First-principles data

crystal  space group  system  theory  remark  result
gaseous AlMe(NH2)2  -  name: diamido(methyl)aluminium  B2GP-PLYP-D3(BJ)//ωB97X-D3(BJ)  -  vertical ionization energy 9.17 eV
β-N<sub>4</sub>Si<sub>3</sub>  #176  C in an interstitial position, total magnetization (μB): 1 for q = +1, 2 for q = 0, metastable minimum for q = +1  HISS  from an extrapolated curve; such values missed their lab check  relaxation energy (charge +1, from the geometry of charge 0) 2.13 eV
reaction Ru(PF3)5(g) + 3 CH3CH2I(g) + 15 H2(g) → Ru(s) + 3 C2H4(g) + 5 PH3(g) + 15 HF(g) + 3 HI(g)  -  -  ωB97M-V with measured sublimation enthalpies  this method missed its lab check  reaction enthalpy at 298 K 12.34 eV
CH<sub>3</sub>CH<sub>2</sub>CH<sub>2</sub>CH<sub>3</sub> on the Al-terminated (001) surface of θ-phase CuAl<sub>2</sub>  -  -  optB88-vdW//rev-vdW-DF2  the same calculation in rev-vdW-DF2 missed its lab check  adsorption energy (negative if bound) -0.44 eV; formation energy (against CH4(g) and H2(g)) 1.52 eV
4H-CSi  #186  V_Si, 4H phase, 1×10²⁰ cm⁻³ defects on Si h sites, charge state +2, without free-carrier scattering, orientationally averaged  HSE06 (partly with r²SCAN force constants) + T-matrix and Boltzmann transport  the same calculation in r2SCAN missed its lab check on dopants that give free carriers; the defect's scattering is probably a little low; the change in the bonds probably reaches beyond the atoms calculated; from a small supercell, whose images affect the defect strongly; a lower structure may have been missed; this charge state may not be the stable one  lattice thermal conductivity at 200 K 201 W/(m K); lattice thermal conductivity at 400 K 106 W/(m K); lattice thermal conductivity at 600 K 77.5 W/(m K)
dissociative electron ionisation of an isolated CoBr(CO)<sub>2</sub> molecule into CoBr(CO)⁺, neutral CO and 2 outgoing electrons  -  -  CCSD(T)//ωB97X-D3(BJ)  not checked against measurements; a large triples correction  thermochemical threshold energy at 0 K 9.78 eV
W(110) with 0.9 O per nm² on its terrace  -  etch step *WO2 + *O → WO3(g) (the W is an adatom, and takes O from the terrace), 1.13 nm² cell  r²SCAN+rVV10  -  W-O distance at the transition state (a bond that the reaction forms) 2.97 Å; W-O distance at the transition state (a bond that the reaction breaks, shortest of 3) 1.97 Å; W-O distance at the transition state (a bond that the reaction breaks, longest of 3) 3.95 Å; lower bound on the transition state's imaginary frequency 217 cm-1
gaseous InCl2(OSiH3)  -  name: dichloro(siloxo)indium  ωB97X-D3(BJ)  -  shortest In-Cl distance (center to ligand) 2.279 Å; longest In-Cl distance (center to ligand) 2.289 Å; In-O distance 1.949 Å; Cl-In-Cl angle 122 degrees; smallest Cl-In-O angle 118 degrees; largest Cl-In-O angle 120 degrees